Calculated properties

Pt5Se6Te4 (P-3m1), indium substituting for platinum (next to 3 Se and 3 Te), 1 out of 20 by DFT (LDA) → density of states within about 0.4 eV of the Fermi level 0.341 states/eV per atom
Fe2Co3Ga (P-3m1) by r2SCAN+rVV10 (remark: doubtful: it includes the strain energy of another functional's geometry) → energy of formation -0.3 eV/atom
Sr4Ni4Sn2Si3Ge3 (Cm) by hybrid DFT (HSE06) (remark: doubtful: it includes the strain energy of another functional's geometry) → energy of formation -0.5 eV/atom
La6CoZn2 (P-62m), neutral vacant lanthanum site (14-fold site), 27-atom supercell by hybrid DFT (HSE06) → density of states within about 0.4 eV of the Fermi level 0.885 states/eV per atom
Cd2Hg2STe3 (R3m), (11-20) surface, 11.2 Å film by SCAN+rVV10 (remark: doubtful: it includes the strain energy of another functional's geometry) → surface energy 0.2 J/m2
(11-20) V2CGe surface (R3m), 4.4-Å-thick slab by DFT (PBEsol) → density of states within about 0.2 eV of the Fermi level 0.985 states/eV per atom
Zr2Sn3Se10 (C2/m), sheet, layer number N = 1 by DFT (LDA) → electron affinity 5.4 eV
CaNi2In2 (P-1) by HISS (remark: doubtful: it relaxed to a cell whose proportions differ from the given one's by over 8%) → calculated band gap 0.0 eV
(11-20) Ag2PdSn surface (P-6m2), 4.5-Å-thick slab by PET-OMAD-S (machine-learned potential) → surface energy 0.8 J/m2
(010) ZrMnGe surface (Pnma), 3.7-Å-thick slab by PBEsol+SOC → surface energy 2.2 J/m2
La8As4Sb3P (I4/mmm) by PET-MAD-S 1.6 (machine-learned potential) → volume 31 Å³/atom
(11-20) HgP2 surface (Cm), 8.3-Å-thick slab by DFT (PBEsol) (remark: doubtful) → work function 4.7 eV
Pb3Sn2Se5 (Immm), (001) surface, 10.7 Å film by hybrid DFT (HSE06) → mean distance to the nearest neighbour 2.918 Å, distance between the film's outermost nuclei 8.569 Å, shortest distance between two atoms 2.850 Å
NbMo11Al4 (I-42m), neutral vacant molybdenum site (site 3 of 3), 32-atom supercell by DFT (r2SCAN) → density of states within about 0.4 eV of the Fermi level 0.517 states/eV per atom
Ti4In (Immm), (010) surface, 7.8 Å film by r2SCAN+SOC (remark: doubtful: it includes the strain energy of another functional's geometry) → surface energy 1.9 J/m2
Co3Cu2 (Cm), Zn substituting for Cu (next to 10 Co and 2 Cu), 1 in 12 by PET-OMat-S (machine-learned potential) → substitution energy -0.3 eV